Relaxed structures from a DFT study of the etch step (*NH)2(*O)Si(OH) + HF(g) + H2O(g) → (*NH)2SiF(OH) + *OH + H2O(g) (HF breaking the Si-O back bond, with H2O as the proton's relay) on amorphous Si2N2O with 1.7 NH2, 3.4 OH and 3.4 NH per nm²

They can include metastable forms, forms that only their symmetry keeps from distorting, and reference structures, such as a clean host or a free molecule. Many lattices were held, and may come from another functional. Learned potentials proposed many of the starting structures, and made any amorphous part.

A slab (1 F, 27 H, 38 N, 19 O and 35 Si atoms), relaxed in r2SCAN+rVV10 with the first 43 atoms held:
120
Lattice="10.922 0 0 0.0679 10.7905 0 0 0 27.5" pbc="T T F"
H 0.708 9.594 6
H 10.115 7.177 6.79
N 0.896 10.101 6.853
H 7.609 5.787 6.981
H 4.85 7.588 7.139
H 3.106 3.447 7.18
H 0.412 4.178 7.151
H 6.426 8.573 7.28
H 3.903 5.499 7.486
H 7.761 3.693 7.649
O 9.733 1.228 7.785
H 4.053 0.94 7.923
N 7.094 8.241 7.956
Si 10.594 10.637 7.956
N 2.712 3.195 8.079
Si 4.576 6.609 8.206
Si 7.427 6.565 8.23
Si 10.137 7.73 8.165
N 9.49 9.339 8.226
N 7.232 0.273 8.261
Si 1.631 9.395 8.302
H 3.095 9.39 8.338
N 7.762 3.069 8.437
Si 1.142 3.917 8.402
H 6.286 0.528 8.525
Si 8.35 1.501 8.583
N 0.922 7.84 8.628
Si 3.59 1.934 8.909
Si 7.85 9.495 8.861
N 6.018 6.035 9.082
N 8.939 6.819 9.06
N 0.775 10.541 9.269
N 3.588 7.161 9.469
O 0.424 2.97 9.571
N 1.164 5.246 9.554
Si 1.85 6.815 9.665
O 4.874 2.335 9.835
O 2.588 1.441 10.069
Si 8.107 3.356 10.133
N 8.503 1.684 10.305
N 9.365 4.446 10.44
Si 9.002 6.091 10.548
Si 0.161 4.258 10.594
Si 1.458 0.44 10.607
N 7.651 9.662 10.61
Si 6.164 5.468 10.732
N 6.686 3.83 10.956
Si 3.832 7.176 11.185
Si 7.762 0.544 11.261
Si 5.555 2.576 11.298
O 10.34 6.61 11.283
N 2.101 7.256 11.345
O 2.455 10.035 11.263
N 7.524 6.314 11.398
O 4.8 5.897 11.503
N 0.435 1.04 11.885
N 6.264 1.118 11.985
O 4.39 8.377 12.129
Si 1.807 8.783 12.061
N 0.136 9.112 12.071
O 4.574 3.388 12.284
N 0.441 4.016 12.314
Si 7.966 9.208 12.311
Si 10.434 7.64 12.546
N 8.797 10.729 12.536
Si 10.466 10.617 12.681
Si 0.851 2.413 12.864
Si 8.025 6.417 13.036
N 8.836 7.919 12.971
N 2.463 2.219 13.332
N 6.636 9.318 13.403
Si 5.921 0.169 13.457
Si 3.694 3.362 13.623
N 9.009 5.142 13.713
Si 10.771 5.068 13.691
N 0.373 6.738 13.691
N 2.306 8.677 13.709
Si 3.979 8.96 13.652
N 4.315 10.658 13.763
O 3.192 4.796 14.166
O 10.909 2.15 14.256
N 6.934 6.443 14.344
O 10.711 10.479 14.314
Si 3.261 1.119 14.419
O 6.629 0.941 14.737
Si 6.437 8.082 14.677
N 4.421 2.375 14.83
O 6.794 3.685 14.769
Si 1.376 7.672 14.769
Si 7.755 4.983 14.936
N 4.77 8.15 14.918
Si 0.348 0.884 15.228
N 0.596 4.57 15.151
Si 6.045 2.35 15.356
H 4.239 7.394 15.353
N 2.024 0.655 15.507
H 0.333 3.668 15.519
Si 2.227 5.008 15.503
H 10.802 9.116 15.481
N 2.351 6.687 15.774
O 0.495 8.483 15.88
O 7.313 8.561 16.001
H 7.44 9.516 16.042
H 2.29 10.754 16.222
N 8.385 4.998 16.537
H 9.562 1.08 16.646
H 9.363 5.265 16.605
O 10.522 1.005 16.66
H 2.206 6.934 16.748
O 2.645 4.138 16.797
N 6.401 2.315 17.028
H 8.231 4.131 17.046
H 3.541 4.323 17.125
F 5.16 5.039 17.272
H 6.201 1.461 17.53
H 6.025 3.104 17.548
H 7.485 6.154 17.538
H 6.776 7.522 17.462
H 5.754 5.827 17.591
O 6.743 6.678 17.952

A slab (1 F, 27 H, 38 N, 19 O and 35 Si atoms), relaxed in r2SCAN+rVV10 with the first 43 atoms held:
120
Lattice="10.922 0 0 0.0679 10.7905 0 0 0 27.5" pbc="T T F"
H 0.708 9.594 6
H 10.115 7.177 6.79
N 0.896 10.101 6.853
H 7.609 5.787 6.981
H 4.85 7.588 7.139
H 3.106 3.447 7.18
H 0.412 4.178 7.151
H 6.426 8.573 7.28
H 3.903 5.499 7.486
H 7.761 3.693 7.649
O 9.733 1.228 7.785
H 4.053 0.94 7.923
N 7.094 8.241 7.956
Si 10.594 10.637 7.956
N 2.712 3.195 8.079
Si 4.576 6.609 8.206
Si 7.427 6.565 8.23
Si 10.137 7.73 8.165
N 9.49 9.339 8.226
N 7.232 0.273 8.261
Si 1.631 9.395 8.302
H 3.095 9.39 8.338
N 7.762 3.069 8.437
Si 1.142 3.917 8.402
H 6.286 0.528 8.525
Si 8.35 1.501 8.583
N 0.922 7.84 8.628
Si 3.59 1.934 8.909
Si 7.85 9.495 8.861
N 6.018 6.035 9.082
N 8.939 6.819 9.06
N 0.775 10.541 9.269
N 3.588 7.161 9.469
O 0.424 2.97 9.571
N 1.164 5.246 9.554
Si 1.85 6.815 9.665
O 4.874 2.335 9.835
O 2.588 1.441 10.069
Si 8.107 3.356 10.133
N 8.503 1.684 10.305
N 9.365 4.446 10.44
Si 9.002 6.091 10.548
Si 0.161 4.258 10.594
Si 1.465 0.431 10.614
N 7.662 9.661 10.611
Si 6.161 5.457 10.718
N 6.689 3.824 10.952
Si 3.83 7.158 11.198
Si 7.779 0.537 11.256
Si 5.581 2.55 11.278
O 10.328 6.615 11.296
O 2.444 10.018 11.287
N 7.514 6.315 11.371
N 2.097 7.241 11.35
O 4.796 5.874 11.48
N 0.453 1.032 11.906
N 6.277 1.099 11.954
Si 1.803 8.755 12.083
N 0.136 9.096 12.104
O 4.38 8.353 12.17
O 4.602 3.272 12.297
N 0.373 4.025 12.345
Si 7.956 9.227 12.318
N 8.81 10.735 12.538
Si 10.4 7.635 12.568
Si 10.475 10.608 12.699
Si 0.818 2.432 12.874
Si 7.961 6.434 13.014
N 8.8 7.924 12.969
Si 5.886 0.205 13.432
N 2.426 2.322 13.367
N 6.619 9.375 13.403
Si 3.689 3.454 13.593
Si 10.664 5.066 13.733
N 0.311 6.713 13.722
N 2.305 8.619 13.742
Si 3.964 8.986 13.679
N 4.269 10.713 13.748
O 3.435 5.015 13.77
N 8.906 5.17 13.752
O 10.867 2.126 14.252
N 6.815 6.507 14.261
O 10.708 10.451 14.337
Si 3.223 1.188 14.417
H 3.089 5.492 14.566
O 6.528 1.029 14.706
Si 6.446 8.153 14.686
O 6.769 3.733 14.845
Si 1.359 7.594 14.777
N 4.319 2.499 14.921
Si 7.614 5.116 14.974
N 4.777 8.269 14.993
Si 0.32 0.876 15.236
N 0.313 4.511 15.257
Si 5.981 2.414 15.386
H 4.421 7.399 15.378
N 2.002 0.68 15.505
H 10.882 3.589 15.482
H 10.861 9.087 15.515
N 2.232 6.438 15.72
O 0.543 8.439 15.91
O 7.421 8.489 15.963
H 2.282 10.713 16.148
H 7.502 9.422 16.182
H 3.02 3.421 16.271
Si 1.433 5.071 16.4
H 2.893 6.833 16.388
N 7.923 5.385 16.632
H 9.535 1.045 16.662
O 10.498 1.017 16.668
O 2.534 3.98 16.905
O 4.886 5.86 16.939
H 8.317 6.295 16.854
N 6.345 2.298 17.05
H 8.422 4.669 17.147
H 5.829 5.684 17.098
H 4.395 5.066 17.191
H 5.957 1.537 17.59
H 6.338 3.145 17.601
F 0.696 5.45 17.756

A slab (1 F, 27 H, 38 N, 19 O and 35 Si atoms), relaxed in r2SCAN+rVV10 with the first 43 atoms held:
120
Lattice="10.922 0 0 0.0679 10.7905 0 0 0 27.5" pbc="T T F"
H 0.708 9.594 6
H 10.115 7.177 6.79
N 0.896 10.101 6.853
H 7.609 5.787 6.981
H 4.85 7.588 7.139
H 3.106 3.447 7.18
H 0.412 4.178 7.151
H 6.426 8.573 7.28
H 3.903 5.499 7.486
H 7.761 3.693 7.649
O 9.733 1.228 7.785
H 4.053 0.94 7.923
N 7.094 8.241 7.956
Si 10.594 10.637 7.956
N 2.712 3.195 8.079
Si 4.576 6.609 8.206
Si 7.427 6.565 8.23
Si 10.137 7.73 8.165
N 9.49 9.339 8.226
N 7.232 0.273 8.261
Si 1.631 9.395 8.302
H 3.095 9.39 8.338
N 7.762 3.069 8.437
Si 1.142 3.917 8.402
H 6.286 0.528 8.525
Si 8.35 1.501 8.583
N 0.922 7.84 8.628
Si 3.59 1.934 8.909
Si 7.85 9.495 8.861
N 6.018 6.035 9.082
N 8.939 6.819 9.06
N 0.775 10.541 9.269
N 3.588 7.161 9.469
O 0.424 2.97 9.571
N 1.164 5.246 9.554
Si 1.85 6.815 9.665
O 4.874 2.335 9.835
O 2.588 1.441 10.069
Si 8.107 3.356 10.133
N 8.503 1.684 10.305
N 9.365 4.446 10.44
Si 9.002 6.091 10.548
Si 0.161 4.258 10.594
Si 1.458 0.44 10.606
N 7.65 9.662 10.611
Si 6.164 5.468 10.732
N 6.686 3.83 10.956
Si 3.832 7.176 11.185
Si 7.761 0.543 11.261
Si 5.555 2.576 11.298
O 10.34 6.61 11.282
N 2.101 7.257 11.345
O 2.455 10.035 11.263
N 7.524 6.314 11.398
O 4.8 5.898 11.503
N 0.436 1.041 11.885
N 6.264 1.118 11.986
O 4.389 8.379 12.128
Si 1.806 8.784 12.06
N 0.136 9.113 12.07
O 4.574 3.388 12.285
N 0.442 4.016 12.314
Si 7.966 9.208 12.311
Si 10.434 7.641 12.544
N 8.797 10.729 12.536
Si 10.466 10.618 12.681
Si 0.852 2.414 12.865
Si 8.026 6.417 13.036
N 8.837 7.919 12.971
N 2.463 2.222 13.335
N 6.636 9.316 13.405
Si 5.921 0.168 13.458
Si 3.696 3.364 13.625
N 9.011 5.142 13.712
Si 10.772 5.069 13.69
N 0.373 6.739 13.69
N 2.304 8.68 13.709
Si 3.977 8.961 13.652
N 4.315 10.658 13.763
O 3.196 4.799 14.168
O 10.911 2.151 14.258
N 6.935 6.441 14.344
O 10.711 10.48 14.313
Si 3.262 1.119 14.419
O 6.63 0.938 14.738
Si 6.434 8.078 14.677
N 4.424 2.375 14.83
O 6.798 3.681 14.763
Si 1.374 7.673 14.768
Si 7.757 4.98 14.934
N 4.767 8.148 14.916
Si 0.35 0.884 15.228
N 0.597 4.572 15.152
H 4.235 7.39 15.347
Si 6.048 2.349 15.354
N 2.026 0.651 15.506
H 0.339 3.664 15.511
Si 2.227 5.01 15.502
H 10.792 9.111 15.481
N 2.349 6.69 15.774
O 0.489 8.481 15.879
O 7.305 8.555 16.006
H 7.424 9.511 16.052
H 2.29 10.737 16.21
N 8.389 4.989 16.535
H 9.367 5.262 16.599
O 10.527 1.003 16.662
H 9.568 1.073 16.65
H 2.198 6.935 16.748
O 2.644 4.139 16.796
N 6.407 2.311 17.026
H 8.244 4.116 17.036
H 3.549 4.308 17.107
F 5.169 5.031 17.191
H 6.209 1.454 17.525
H 6.031 3.097 17.548
H 5.751 5.813 17.544
H 7.479 6.139 17.545
H 6.771 7.505 17.456
O 6.727 6.661 17.946

A slab (1 F, 27 H, 38 N, 19 O and 35 Si atoms), relaxed in r2SCAN+rVV10 with the first 43 atoms held:
120
Lattice="10.922 0 0 0.0679 10.7905 0 0 0 27.5" pbc="T T F"
H 0.708 9.594 6
H 10.115 7.177 6.79
N 0.896 10.101 6.853
H 7.609 5.787 6.981
H 4.85 7.588 7.139
H 3.106 3.447 7.18
H 0.412 4.178 7.151
H 6.426 8.573 7.28
H 3.903 5.499 7.486
H 7.761 3.693 7.649
O 9.733 1.228 7.785
H 4.053 0.94 7.923
N 7.094 8.241 7.956
Si 10.594 10.637 7.956
N 2.712 3.195 8.079
Si 4.576 6.609 8.206
Si 7.427 6.565 8.23
Si 10.137 7.73 8.165
N 9.49 9.339 8.226
N 7.232 0.273 8.261
Si 1.631 9.395 8.302
H 3.095 9.39 8.338
N 7.762 3.069 8.437
Si 1.142 3.917 8.402
H 6.286 0.528 8.525
Si 8.35 1.501 8.583
N 0.922 7.84 8.628
Si 3.59 1.934 8.909
Si 7.85 9.495 8.861
N 6.018 6.035 9.082
N 8.939 6.819 9.06
N 0.775 10.541 9.269
N 3.588 7.161 9.469
O 0.424 2.97 9.571
N 1.164 5.246 9.554
Si 1.85 6.815 9.665
O 4.874 2.335 9.835
O 2.588 1.441 10.069
Si 8.107 3.356 10.133
N 8.503 1.684 10.305
N 9.365 4.446 10.44
Si 9.002 6.091 10.548
Si 0.161 4.258 10.594
Si 1.456 0.441 10.607
N 7.654 9.657 10.611
Si 6.162 5.465 10.729
N 6.688 3.828 10.955
Si 3.829 7.172 11.19
Si 7.767 0.537 11.255
Si 5.57 2.564 11.286
O 10.333 6.604 11.299
N 2.098 7.255 11.348
O 2.446 10.032 11.265
N 7.525 6.306 11.39
O 4.795 5.888 11.497
N 0.427 1.042 11.882
N 6.267 1.109 11.969
O 4.382 8.368 12.147
Si 1.796 8.781 12.065
N 0.125 9.106 12.068
O 4.593 3.357 12.288
N 0.409 4.024 12.325
Si 7.958 9.21 12.321
N 8.794 10.729 12.538
Si 10.423 7.638 12.56
Si 10.463 10.613 12.677
Si 0.82 2.422 12.863
Si 8.006 6.415 13.031
N 8.822 7.915 12.978
N 2.44 2.233 13.319
Si 5.907 0.173 13.44
N 6.624 9.332 13.406
Si 3.672 3.372 13.585
Si 10.744 5.073 13.731
N 0.36 6.741 13.715
N 2.288 8.694 13.717
Si 3.961 8.983 13.656
N 4.291 10.69 13.727
N 8.974 5.16 13.795
O 3.189 4.828 14.072
O 10.889 2.153 14.258
N 6.838 6.455 14.259
O 10.716 10.476 14.306
Si 3.232 1.127 14.4
O 6.574 0.975 14.717
Si 6.422 8.095 14.687
O 6.779 3.694 14.829
Si 1.363 7.687 14.793
N 4.359 2.42 14.87
Si 7.644 5.068 14.971
N 4.765 8.246 14.954
N 0.648 4.558 15.148
Si 0.327 0.884 15.226
Si 6.009 2.359 15.373
Si 2.274 5.045 15.442
N 2.011 0.683 15.514
H 4.237 7.552 15.478
H 10.761 9.102 15.51
H 0.373 3.682 15.563
N 2.358 6.696 15.76
O 0.487 8.5 15.901
O 7.366 8.385 15.999
H 2.277 10.755 16.205
H 3.343 3.355 16.362
H 7.213 9.224 16.443
N 7.898 5.319 16.641
H 9.545 0.987 16.657
O 10.508 0.997 16.66
O 2.946 4.193 16.672
H 2.503 7.009 16.72
H 8.321 6.208 16.89
N 6.319 2.266 17.047
H 8.306 4.569 17.187
H 4.544 4.951 17.341
H 6.065 5.451 17.34
H 6.029 1.435 17.545
H 6.147 3.079 17.626
O 5.222 5.44 17.846
H 4.52 6.791 18.036
F 3.959 7.585 18.063

A slab (1 F, 27 H, 38 N, 19 O and 35 Si atoms), relaxed in r2SCAN+rVV10 with the first 43 atoms held:
120
Lattice="10.922 0 0 0.0679 10.7905 0 0 0 27.5" pbc="T T F"
H 0.708 9.594 6
H 10.115 7.177 6.79
N 0.896 10.101 6.853
H 7.609 5.787 6.981
H 4.85 7.588 7.139
H 3.106 3.447 7.18
H 0.412 4.178 7.151
H 6.426 8.573 7.28
H 3.903 5.499 7.486
H 7.761 3.693 7.649
O 9.733 1.228 7.785
H 4.053 0.94 7.923
N 7.094 8.241 7.956
Si 10.594 10.637 7.956
N 2.712 3.195 8.079
Si 4.576 6.609 8.206
Si 7.427 6.565 8.23
Si 10.137 7.73 8.165
N 9.49 9.339 8.226
N 7.232 0.273 8.261
Si 1.631 9.395 8.302
H 3.095 9.39 8.338
N 7.762 3.069 8.437
Si 1.142 3.917 8.402
H 6.286 0.528 8.525
Si 8.35 1.501 8.583
N 0.922 7.84 8.628
Si 3.59 1.934 8.909
Si 7.85 9.495 8.861
N 6.018 6.035 9.082
N 8.939 6.819 9.06
N 0.775 10.541 9.269
N 3.588 7.161 9.469
O 0.424 2.97 9.571
N 1.164 5.246 9.554
Si 1.85 6.815 9.665
O 4.874 2.335 9.835
O 2.588 1.441 10.069
Si 8.107 3.356 10.133
N 8.503 1.684 10.305
N 9.365 4.446 10.44
Si 9.002 6.091 10.548
Si 0.161 4.258 10.594
Si 1.458 0.439 10.608
N 7.658 9.653 10.608
Si 6.163 5.466 10.73
N 6.688 3.829 10.955
Si 3.829 7.171 11.192
Si 7.766 0.535 11.253
Si 5.57 2.563 11.285
O 10.33 6.613 11.296
N 2.098 7.256 11.348
O 2.447 10.032 11.269
N 7.527 6.31 11.394
O 4.794 5.886 11.497
N 0.427 1.039 11.882
N 6.263 1.102 11.956
Si 1.804 8.78 12.074
N 0.132 9.106 12.09
O 4.38 8.363 12.155
O 4.593 3.353 12.289
N 0.41 4.022 12.322
Si 7.959 9.206 12.315
N 8.795 10.725 12.534
Si 10.428 7.634 12.565
Si 10.462 10.616 12.679
Si 0.823 2.421 12.859
Si 8.005 6.416 13.036
N 8.828 7.918 12.994
N 2.44 2.224 13.316
Si 5.909 0.173 13.436
N 6.624 9.331 13.395
Si 3.671 3.366 13.587
Si 10.742 5.063 13.73
N 0.368 6.726 13.708
N 2.295 8.685 13.727
Si 3.969 8.973 13.672
N 4.295 10.682 13.739
N 8.972 5.158 13.796
O 3.18 4.819 14.075
O 10.883 2.163 14.249
N 6.847 6.466 14.27
O 10.705 10.496 14.317
Si 3.233 1.123 14.405
O 6.589 0.996 14.683
Si 6.434 8.118 14.7
O 6.743 3.71 14.799
Si 1.365 7.67 14.792
N 4.353 2.417 14.875
Si 7.635 5.061 14.969
N 4.776 8.236 14.97
N 0.641 4.551 15.149
Si 0.323 0.911 15.232
Si 6.01 2.359 15.36
Si 2.266 5.033 15.447
H 10.878 9.206 15.392
N 2.004 0.695 15.519
H 4.257 7.51 15.46
H 0.345 3.696 15.593
N 2.344 6.682 15.771
O 0.442 8.5 15.852
H 8.257 8.607 15.894
O 7.306 8.534 16.024
H 2.205 0.01 16.243
H 3.334 3.337 16.355
N 7.896 5.24 16.645
H 9.544 0.982 16.677
O 10.506 1.023 16.665
O 2.937 4.173 16.672
H 2.535 7.001 16.721
N 6.345 2.255 17.026
H 8.418 6.046 16.966
H 8.167 4.414 17.169
H 4.523 4.914 17.352
H 6.032 5.434 17.359
H 6.211 1.359 17.476
H 6.062 3 17.65
O 5.196 5.395 17.87
H 4.429 6.718 18.095
F 3.809 7.464 18.13

A slab (1 F, 27 H, 38 N, 19 O and 35 Si atoms), relaxed in r2SCAN+rVV10 with the first 43 atoms held:
120
Lattice="10.922 0 0 0.0679 10.7905 0 0 0 27.5" pbc="T T F"
H 0.708 9.594 6
H 10.115 7.177 6.79
N 0.896 10.101 6.853
H 7.609 5.787 6.981
H 4.85 7.588 7.139
H 3.106 3.447 7.18
H 0.412 4.178 7.151
H 6.426 8.573 7.28
H 3.903 5.499 7.486
H 7.761 3.693 7.649
O 9.733 1.228 7.785
H 4.053 0.94 7.923
N 7.094 8.241 7.956
Si 10.594 10.637 7.956
N 2.712 3.195 8.079
Si 4.576 6.609 8.206
Si 7.427 6.565 8.23
Si 10.137 7.73 8.165
N 9.49 9.339 8.226
N 7.232 0.273 8.261
Si 1.631 9.395 8.302
H 3.095 9.39 8.338
N 7.762 3.069 8.437
Si 1.142 3.917 8.402
H 6.286 0.528 8.525
Si 8.35 1.501 8.583
N 0.922 7.84 8.628
Si 3.59 1.934 8.909
Si 7.85 9.495 8.861
N 6.018 6.035 9.082
N 8.939 6.819 9.06
N 0.775 10.541 9.269
N 3.588 7.161 9.469
O 0.424 2.97 9.571
N 1.164 5.246 9.554
Si 1.85 6.815 9.665
O 4.874 2.335 9.835
O 2.588 1.441 10.069
Si 8.107 3.356 10.133
N 8.503 1.684 10.305
N 9.365 4.446 10.44
Si 9.002 6.091 10.548
Si 0.161 4.258 10.594
Si 1.457 0.44 10.609
N 7.655 9.658 10.611
Si 6.164 5.467 10.731
N 6.687 3.828 10.954
Si 3.832 7.176 11.186
Si 7.767 0.539 11.257
Si 5.565 2.569 11.29
O 10.336 6.613 11.286
N 2.101 7.256 11.346
O 2.449 10.034 11.271
N 7.524 6.308 11.394
O 4.796 5.892 11.5
N 0.434 1.041 11.888
N 6.265 1.11 11.969
O 4.392 8.376 12.135
Si 1.801 8.78 12.065
N 0.132 9.111 12.084
O 4.594 3.364 12.297
N 0.428 4.022 12.317
Si 7.966 9.208 12.314
N 8.798 10.728 12.537
Si 10.424 7.639 12.554
Si 10.466 10.619 12.69
Si 0.836 2.422 12.866
Si 8.009 6.405 13.04
N 8.824 7.913 12.975
N 2.453 2.231 13.332
Si 5.917 0.184 13.449
N 6.633 9.335 13.407
Si 3.69 3.367 13.612
Si 10.753 5.066 13.71
N 0.367 6.737 13.697
N 2.307 8.671 13.714
Si 3.976 8.976 13.651
N 8.992 5.148 13.752
N 4.307 10.676 13.762
O 3.199 4.819 14.119
O 10.889 2.159 14.25
N 6.886 6.448 14.308
O 10.709 10.483 14.324
Si 3.241 1.126 14.42
O 6.602 0.988 14.71
Si 6.435 8.084 14.662
Si 1.377 7.663 14.773
N 4.377 2.406 14.879
O 6.746 3.738 14.882
N 4.763 8.175 14.932
Si 7.742 5.028 15.001
N 0.627 4.564 15.141
Si 0.323 0.906 15.233
H 4.238 7.369 15.275
Si 6.026 2.364 15.401
N 2.005 0.667 15.511
Si 2.256 5 15.473
H 10.816 9.116 15.496
H 0.279 3.754 15.631
N 2.357 6.675 15.788
O 0.508 8.478 15.891
O 7.313 8.519 16.003
H 7.492 9.465 16.067
H 2.261 10.728 16.191
H 3.382 3.407 16.519
N 8.398 5.086 16.543
O 10.512 1.035 16.668
H 9.582 1.285 16.684
O 2.811 4.158 16.741
H 9.144 5.733 16.749
H 2.136 6.892 16.757
N 6.332 2.217 17.06
H 7.845 4.855 17.359
H 6.409 7.729 17.378
H 6.073 1.37 17.544
H 4.893 7.481 17.477
H 6.215 3.025 17.661
O 5.725 7.289 17.926
H 5.946 5.834 18.215
F 6.133 4.891 18.404

A slab (1 F, 25 H, 38 N, 18 O and 35 Si atoms), relaxed in r2SCAN+rVV10 with the first 43 atoms held:
117
Lattice="10.922 0 0 0.0679 10.7905 0 0 0 27.5" pbc="T T F"
H 0.708 9.594 6
H 10.115 7.177 6.79
N 0.896 10.101 6.853
H 7.609 5.787 6.981
H 4.85 7.588 7.139
H 3.106 3.447 7.18
H 0.412 4.178 7.151
H 6.426 8.573 7.28
H 3.903 5.499 7.486
H 7.761 3.693 7.649
O 9.733 1.228 7.785
H 4.053 0.94 7.923
N 7.094 8.241 7.956
Si 10.594 10.637 7.956
N 2.712 3.195 8.079
Si 4.576 6.609 8.206
Si 7.427 6.565 8.23
Si 10.137 7.73 8.165
N 9.49 9.339 8.226
N 7.232 0.273 8.261
Si 1.631 9.395 8.302
H 3.095 9.39 8.338
N 7.762 3.069 8.437
Si 1.142 3.917 8.402
H 6.286 0.528 8.525
Si 8.35 1.501 8.583
N 0.922 7.84 8.628
Si 3.59 1.934 8.909
Si 7.85 9.495 8.861
N 6.018 6.035 9.082
N 8.939 6.819 9.06
N 0.775 10.541 9.269
N 3.588 7.161 9.469
O 0.424 2.97 9.571
N 1.164 5.246 9.554
Si 1.85 6.815 9.665
O 4.874 2.335 9.835
O 2.588 1.441 10.069
Si 8.107 3.356 10.133
N 8.503 1.684 10.305
N 9.365 4.446 10.44
Si 9.002 6.091 10.548
Si 0.161 4.258 10.594
Si 1.462 0.438 10.61
N 7.656 9.661 10.616
Si 6.161 5.458 10.72
N 6.689 3.825 10.953
Si 3.836 7.168 11.192
Si 7.771 0.54 11.257
Si 5.572 2.556 11.286
O 10.332 6.612 11.294
N 2.101 7.245 11.349
O 2.448 10.027 11.277
N 7.514 6.318 11.37
O 4.8 5.886 11.486
N 0.452 1.037 11.902
N 6.271 1.101 11.961
O 4.39 8.378 12.142
Si 1.802 8.765 12.062
N 0.136 9.098 12.095
O 4.589 3.304 12.287
N 0.385 4.02 12.342
Si 7.955 9.23 12.329
N 8.81 10.738 12.536
Si 10.399 7.638 12.56
Si 10.474 10.613 12.691
Si 0.836 2.427 12.879
Si 7.959 6.432 13.013
N 8.803 7.923 12.968
N 2.441 2.307 13.368
N 6.635 9.378 13.438
Si 5.917 0.22 13.465
Si 3.699 3.447 13.611
Si 10.673 5.058 13.713
N 8.919 5.17 13.731
N 0.317 6.718 13.719
N 2.318 8.642 13.717
Si 3.985 8.999 13.657
O 3.439 5.011 13.826
N 4.301 10.708 13.793
O 10.884 2.129 14.26
N 6.834 6.496 14.275
O 10.728 10.454 14.325
Si 3.243 1.197 14.444
H 3.009 5.391 14.627
O 6.597 1.071 14.692
Si 1.385 7.618 14.73
Si 6.445 8.141 14.704
N 4.35 2.483 14.898
O 6.703 3.789 14.873
N 4.748 8.176 14.945
Si 7.662 5.095 14.981
H 4.393 7.229 15.052
Si 0.333 0.875 15.24
N 0.33 4.523 15.238
Si 5.986 2.417 15.392
N 2.011 0.687 15.521
H 0.074 3.572 15.467
H 10.882 9.133 15.457
N 2.206 6.469 15.749
O 0.535 8.461 15.868
O 7.33 8.579 16.009
H 2.299 10.772 16.216
H 2.802 6.93 16.433
Si 1.07 5.385 16.49
N 8.129 5.29 16.598
H 7.56 7.84 16.587
H 9.538 0.872 16.652
O 10.497 0.963 16.666
H 9.041 5.667 16.841
N 6.317 2.248 17.06
H 7.897 4.528 17.223
H 10.932 7.154 17.2
H 6.34 1.302 17.418
F 1.831 4.361 17.428
O 0.047 6.215 17.459
H 5.821 2.84 17.713

A slab (1 F, 25 H, 38 N, 18 O and 35 Si atoms), relaxed in r2SCAN+rVV10 with the first 43 atoms held:
117
Lattice="10.922 0 0 0.0679 10.7905 0 0 0 27.5" pbc="T T F"
H 0.708 9.594 6
H 10.115 7.177 6.79
N 0.896 10.101 6.853
H 7.609 5.787 6.981
H 4.85 7.588 7.139
H 3.106 3.447 7.18
H 0.412 4.178 7.151
H 6.426 8.573 7.28
H 3.903 5.499 7.486
H 7.761 3.693 7.649
O 9.733 1.228 7.785
H 4.053 0.94 7.923
N 7.094 8.241 7.956
Si 10.594 10.637 7.956
N 2.712 3.195 8.079
Si 4.576 6.609 8.206
Si 7.427 6.565 8.23
Si 10.137 7.73 8.165
N 9.49 9.339 8.226
N 7.232 0.273 8.261
Si 1.631 9.395 8.302
H 3.095 9.39 8.338
N 7.762 3.069 8.437
Si 1.142 3.917 8.402
H 6.286 0.528 8.525
Si 8.35 1.501 8.583
N 0.922 7.84 8.628
Si 3.59 1.934 8.909
Si 7.85 9.495 8.861
N 6.018 6.035 9.082
N 8.939 6.819 9.06
N 0.775 10.541 9.269
N 3.588 7.161 9.469
O 0.424 2.97 9.571
N 1.164 5.246 9.554
Si 1.85 6.815 9.665
O 4.874 2.335 9.835
O 2.588 1.441 10.069
Si 8.107 3.356 10.133
N 8.503 1.684 10.305
N 9.365 4.446 10.44
Si 9.002 6.091 10.548
Si 0.161 4.258 10.594
Si 1.464 0.433 10.614
N 7.661 9.662 10.613
Si 6.162 5.459 10.719
N 6.689 3.825 10.952
Si 3.831 7.162 11.194
Si 7.779 0.538 11.258
Si 5.58 2.552 11.279
O 10.329 6.618 11.293
N 2.098 7.242 11.349
O 2.444 10.019 11.285
N 7.512 6.317 11.373
O 4.797 5.879 11.482
N 0.457 1.035 11.909
N 6.277 1.101 11.959
Si 1.8 8.757 12.078
N 0.135 9.099 12.103
O 4.385 8.364 12.155
O 4.599 3.279 12.293
N 0.382 4.025 12.341
Si 7.956 9.227 12.32
N 8.811 10.735 12.54
Si 10.399 7.637 12.566
Si 10.476 10.611 12.703
Si 0.826 2.434 12.877
Si 7.962 6.429 13.017
N 8.799 7.923 12.971
Si 5.896 0.209 13.441
N 2.432 2.326 13.378
N 6.62 9.375 13.408
Si 3.701 3.452 13.602
Si 10.667 5.068 13.724
N 8.913 5.164 13.731
N 0.317 6.716 13.716
N 2.31 8.62 13.733
Si 3.967 8.994 13.663
O 3.471 5.019 13.795
N 4.279 10.713 13.763
O 10.873 2.128 14.253
N 6.834 6.503 14.285
O 10.713 10.454 14.34
Si 3.23 1.193 14.43
H 3.087 5.479 14.582
O 6.542 1.029 14.714
Si 6.447 8.148 14.69
O 6.771 3.74 14.835
Si 1.365 7.594 14.767
N 4.335 2.496 14.922
Si 7.649 5.104 14.988
N 4.762 8.225 14.966
Si 0.325 0.88 15.241
N 0.321 4.519 15.244
H 4.375 7.314 15.189
Si 5.997 2.419 15.392
N 2.006 0.679 15.509
H 10.906 3.59 15.465
H 10.883 9.093 15.521
N 2.246 6.441 15.725
O 0.56 8.437 15.909
O 7.387 8.524 15.978
H 7.478 9.465 16.158
H 2.284 10.722 16.165
H 3.036 3.463 16.337
Si 1.418 5.077 16.408
H 2.806 6.899 16.442
N 8.029 5.329 16.618
O 10.505 1.015 16.672
H 9.543 1.051 16.676
O 2.464 3.963 16.942
H 8.428 6.221 16.886
N 6.364 2.32 17.054
H 8.452 4.579 17.146
H 5.984 1.558 17.598
H 6.301 3.178 17.589
F 0.668 5.512 17.739
